DFT results

Within LDA, an antiparallel bilayer of WS2 on MoS2 in AbA CbC stacking (sites lettered from the bottom, anions in capitals, strained to a common lattice, in an applied vertical field D/ε0, positive upward, atoms held fixed) (remark: not checked against measurements) is found to have an energy relative to AbA BaB stacking at -2 V/nm of 27.52 meV per unit cell, an energy relative to AbA BaB stacking at -1 V/nm of 27.55 meV per unit cell, an energy relative to AbA BaB stacking at -0.4 V/nm of 27.56 meV per unit cell, an energy relative to AbA BaB stacking at 0 V/nm of 27.56 meV per unit cell, an energy relative to AbA BaB stacking at 0.4 V/nm of 27.57 meV per unit cell and an energy relative to AbA BaB stacking at 1 V/nm of 27.57 meV per unit cell.